Calculated properties

GeHfSe (100) in P4/nmm, 3.7 Å thick film by MACE-MPA-0 (machine-learned potential) -> surface energy σ 0.7 J/m^2
CFe2Ge2ScY (010) in Cm, 3.9 Å thick film by DFT (PBEsol) -> surface energy σ 2.1 J/m^2